In2TeS4 [I4/m] by MPB, on r²SCAN with the gap of HSE06 → short-wavelength limit of anomalous group-velocity dispersion in a waveguide 757 nm
La3SbO3 [C2/m, No. 12] by MPB, on r²SCAN with the gap of HSE06 → short-wavelength limit of anomalous group-velocity dispersion in a waveguide 1345 nm
Ga2AlTe3 (gallium aluminum telluride) [C2/m, No. 12] by MPB, on r²SCAN with the gap of HSE06 → short-wavelength limit of anomalous group-velocity dispersion in a waveguide 768 nm
Ca4Nb2O9 (calcium niobium oxide) [P21/c, No. 14] by MPB, on r²SCAN with the gap of HSE06 → short-wavelength limit of anomalous group-velocity dispersion in a waveguide 632 nm
SnO2 (tin oxide) [P3121, No. 152] by MPB, on r²SCAN with the gap of HSE06 → short-wavelength limit of anomalous group-velocity dispersion in a waveguide 864 nm
BaSr4Ti5O15 (barium strontium titanium oxide) [P4/mmm, No. 123] by MPB, on r²SCAN with the gap of HSE06 → short-wavelength limit of anomalous group-velocity dispersion in a waveguide 695 nm
CaBe2N2 (calcium beryllium nitride) [I4/mcm, No. 140] by MPB, on r²SCAN+rVV10 with the gap of HSE06 → short-wavelength limit of anomalous group-velocity dispersion in a waveguide 686 nm
PbTiO4 (lead titanium oxide) [I41md, No. 109] by MPB, on r²SCAN with the gap of HSE06 → short-wavelength limit of anomalous group-velocity dispersion in a waveguide 699 nm